Q: What does r2SCAN give for NbFeB in Pnma, orthorhombic?
A: The site-resolved magnetic moment (Nb) is -0.06 μ_B, the site-resolved magnetic moment (Fe) is 2.06 μ_B and the site-resolved magnetic moment (B) is -0.05 μ_B.